DFT-r2SCAN gives Ni4GeSi3 [Pm] (strained +2.25% in shear between [100] and [001]) a density of states N(E) averaged over approximately EF ± 0.2 eV of 0.283 states/eV per atom. revPBE gives dhcp palladium a density of states N(E) averaged over approximately EF ± 0.2 eV of 2.152 states/eV per atom and an average band velocity magnitude at EF of 2.367 10⁵ m/s. DFT-PBEsol gives Ga2NAs [P3m1] a density of states N(E) averaged over approximately EF ± 0.2 eV of 0.141 states/eV per atom. DFT-PBE gives hafnium monosulfide [Fm-3m] a density of states N(E) averaged over approximately EF ± 0.2 eV of 0.585 states/eV per atom, an average band velocity magnitude at EF of 8.527 10⁵ m/s, a polycrystalline shear modulus in the Voigt-Reuss-Hill approximation of 47.65 GPa, an E_Hill of 129.2 GPa, a relative energy vs. the P-6m2 polymorph of 394.7 meV/atom and a ν_VRH of 0.356. DFT-PBE gives HfNbO4 [P-4m2] (at 3 GPa) a density of states N(E) averaged over approximately EF ± 0.2 eV of 0.663 states/eV per atom. DFT-PBEsol predicts that Ag2CuSn [P3m1] has a density of states N(E) averaged over approximately EF ± 0.2 eV of 0.310 states/eV per atom and an average band velocity magnitude at EF of 10.50 10⁵ m/s. revPBE+D3(BJ) gives MgAgCdSn [F-43m] a density of states N(E) averaged over approximately EF ± 0.2 eV of 0.466 states/eV per atom and an average band velocity magnitude at EF of 10.62 10⁵ m/s. rev-vdW-DF2 gives LaNi2Si2 [I4/mmm] a density of states N(E) averaged over approximately EF ± 0.2 eV of 0.796 states/eV per atom. LAK predicts that BaFe2S4 [I4/m] (remark: doubtful: the average over energy may be far from the value at the Fermi level itself, and can even change the other way) has a density of states N(E) averaged over approximately EF ± 0.2 eV of 0.691 states/eV per atom. DFT-PBE predicts that RuPtNi2 [R-3m] (in the unit cell of CoPtNi2) has a density of states N(E) averaged over approximately EF ± 0.2 eV of 1.221 states/eV per atom and an average band velocity magnitude at EF of 3.430 10⁵ m/s. DFT-PBE predicts that La2FeVO6 [P4/mmm] has a density of states N(E) averaged over approximately EF ± 0.2 eV of 0.421 states/eV per atom, a spin polarization near the Fermi level of 9.09 % and a maximum local spin moment of 2.714 μ_B. PW91 gives HfNi2Si2 [I4/mmm] (uniaxial [001] strain of -1%) a density of states N(E) averaged over approximately EF ± 0.2 eV of 0.500 states/eV per atom. DFT-PBEsol predicts that Ni2Au2In3Sn3 [P3m1] (-0.8% equibiaxial strain in (10-10)) has a density of states N(E) averaged over approximately EF ± 0.2 eV of 0.327 states/eV per atom, an elastic strain energy of 1.293 meV/atom and a mean in-plane normal stress in the tension-positive convention of -1.084 GPa. DFT-PBE predicts that Sn3Ge3Si4 [Imm2] has a density of states N(E) averaged over approximately EF ± 0.2 eV of 0.082 states/eV per atom. r²SCAN+rVV10 predicts that CdB4Si [Pmmm] has a density of states N(E) averaged over approximately EF ± 0.2 eV of 0.189 states/eV per atom. DFT-PBE gives TaMo [Pm-3m] a density of states N(E) averaged over approximately EF ± 0.2 eV of 0.631 states/eV per atom, an average band velocity magnitude at EF of 7.514 10⁵ m/s, a polycrystalline shear modulus in the Voigt-Reuss-Hill approximation of 80.56 GPa, an E_Hill of 216.6 GPa, a single-crystal elastic constant C11 of 379.4 GPa and a single-crystal elastic constant C12 of 157.5 GPa.